DFT results

InAuSe (Cmme) was studied in PBE+D3(BJ) (remark: doubtful: it relaxed to a cell whose proportions differ from the given one's by over 8%), where its enthalpy of formation equals 0.12 eV per atom.
Within DFT-PBE, WMoN (R3m) is found to have a theoretical electronic band gap of 0.00 eV.
Si3GeSn2 (Imm2) was studied in DFT (LDA), where its Debye temperature from elastic wave velocities equals 356.9 K.
Within DFT-PBEsol, Ir8GeSi7 (Cm) (on the lattice of Ni8GeSi7) is found to have a mean density of states in a window of roughly ±0.4 eV centred on E_F of 0.325 states/eV per atom.